Calculated properties

## BCl₃ adsorbed on hydroxylated α-quartz SiO₂(0001) with 9.7 geminal OH groups per nm², coverage 0.70 per nm², intact
rev-vdW-DF2//r2SCAN+rVV10 results
remark: the same calculation in r2SCAN+rVV10 missed its lab check
adsorption energy (negative if bound): -0.57 eV

## NH3 adsorbed on Si(111), with one CH3 on each top Si atom, coverage 0.87 per nm², intact
RPBE-D3//r2SCAN+rVV10 results
remark: not checked against measurements
adsorption energy (negative if bound): -0.13 eV